Compound & Case & Method & Remark & Quadrupole coupling C_Q of ¹¹⁵In [MHz] \\
\hline
amorphous In-Ga-Zn oxide (In:Ga:Zn = 2:1:1) & In atom (bonded to 6 O at 2.11 to 2.47 Å), defect-free, quenched sample 3 & LAK on r²SCAN geometries & such values missed their lab check, which had only other elements; a learned potential made the glass & -92 \\